Calculated properties

At the PBEsol level, SnPbGe2 (No. 115) shows a volume per atom of 30.0 Å³/atom. At the PBE level, Ca2TiRuO6 (No. 87) shows a volume per atom of 11.6 Å³/atom.